First-principles data

Rb2Mg3F8 (space group C2/m)
functional: DFT-r2SCAN
effective mass of holes in the b direction: 11 m_e
hole band mass in a direction inclined at 9° to [100]: 26 m_e
valence-band hole effective mass at an angle of 9° to the reciprocal axis c*: 44 m_e

K₂Ga₂As₂O₇ (space group No. 164)
functional: DFT-r2SCAN
As 4s electron count per atom (filled states): 1.3
occupied As 4s band centre relative to the VBM: -6.58 eV
As 4p electron count per atom (filled states): 1.7
occupied As 4p band centre relative to the VBM: -3.23 eV
O 2p electron count per atom (filled states): 5.0
occupied O 2p band centre relative to the VBM: -2.37 eV

Li₂YAsO (space group No. 123)
functional: DFT-HSE06
calculated E_g (direct): 0.47 eV
calculated E_g^SOC: 0.34 eV
calculated lowest direct energy gap with spin–orbit effects: 0.34 eV

FeNi₂Au (space group No. 47)
functional: DFT-r2SCAN
lightness in the CIE L*a*b* color space: 85
a* (CIELAB colour): -1
b* value: 3
CIELAB chroma: 3